DFT results

Calculations on Zr3PtGa5 (space group P-62m) with PET-OMat-S (machine-learned potential) yield a wavenumber of the lowest-lying optical phonon at the Brillouin zone centre (negative if imaginary) of 83.65 cm-1. With DFT (LDA), we obtain for Na2HgTe2 (space group No. 139) a wavenumber of the lowest-lying optical phonon at the Brillouin zone centre (negative if imaginary) of -30.16 cm-1. Calculations on Ba2AgCu (space group R3m) (-3% biaxial strain in the (11-20) plane) with DFT (r2SCAN) yield a wavenumber of the lowest-lying optical phonon at the Brillouin zone centre (negative if imaginary) of 43.42 cm-1. With DFT (r2SCAN), we obtain for Hf5Pt3 (space group No. 115) (uniaxial strain ε = +1% along [001]) a wavenumber of the lowest-lying optical phonon at the Brillouin zone centre (negative if imaginary) of 60.66 cm-1.